Calculated properties

N on O's site in amorphous InGaZnO4 (cooled at 270 K/ps), at an O site originally bonded to Ga at 1.87 Å, Zn at 2.03 Å, Zn at 2.05 Å, In at 2.26 Å
functional: DFT-r2SCAN
remark: a learned potential made the glass; not checked against measurements, and a related check on crystals missed; the RPA puts such levels lower in energy; one site in one model
transition level below conduction band (+1/-1): 0.89 eV